Simulation summary

Formula & Space group & Case & Functional & Result \\
\hline
Br6 Ca1 Pb2 & C2/m & isolated sheet, 2 layers thick & r2SCAN+rVV10 & ionization potential (IP) 7.20 eV \\
Cs2TeO4 & I4/mmm & - & DFT (PBEsol) & electron effective mass 0.72 m_0 \\
Bi1 Pd1 S1 & P2$_{1}$3 & neutral Pd vacancy (V$_\text{Pd}$), 24-site supercell & DFT (r2SCAN) & DOS within ~0.4 eV of E$_{F}$ 0.332 states/eV per atom \\
Hf6TiC5N2 & Cm & neutral N vacancy (next to 6 Hf), 42-atom cell, from the pure elements & DFT (PBEsol) & formation energy 3.29 eV \\
C6 In3 Tl5 & Pm & - & PET-MAD-S 1.6 (machine-learned potential) & K$_{0}$ 82 GPa \\
C1 Nb1 Ta3 & C2/m & (110) surface, d$_{slab}$ = 12.5 Å & DFT (r2SCAN) & vacuum work function 3.50 eV \\
CuV$_{2}$O$_{6}$ (copper metavanadate) & P$\bar{1}$ & (110) surface, d$_{slab}$ = 6.4 Å & DFT (PBEsol) & ionization potential (IP) 7.31 eV \\
Co1 Ta2 & I4/mcm & substitutional Sn impurity at the Co site (Sn$_\text{Co}$), substituted fraction x = 1/8 & DFT (PBEsol) & substitution energy E$_{sub}$ 1.73 eV \\